DFT results

We ran PBE+D3(BJ) on SbPN2Cl4 (Cm, no. 8) and found that its mean distance from the Sb site to its 2 nearest neighbours is 1.946 Å.